First-principles data

Compound, Space group, System, Theory, Result
trigonal PbRuPAs, P3m1, -, revTPSS, DOS within ~0.2 eV of E_F 0.543 states/eV per atom; mean Fermi speed 5.262 10⁵ m/s
orthorhombic ZrTi2VSi4, Pmm2, 16 GPa, GGA-PBE, DOS within ~0.2 eV of E_F 0.619 states/eV per atom
B2 CoGa, -, -1.5% (001) biaxial strain, LAK, DOS within ~0.2 eV of E_F 0.555 states/eV per atom; mean Fermi speed 2.594 10⁵ m/s; strain-induced change in total energy 3.091 meV atom⁻¹; direction-averaged in-plane stress σ_ip (positive for tension) -2.880 GPa
rhombohedral Hg4Sb, R-3m, -, LAK, DOS within ~0.2 eV of E_F 0.358 states/eV per atom